{"formula": "MgZnSe₂", "sg": "P4̄m2, #115", "xc": "PET-OMat-S (machine-learned potential)", "enthalpy of mixing ΔH_mix from the F4̄3m end members ZnSe and MgSe [meV/atom]": 12.14}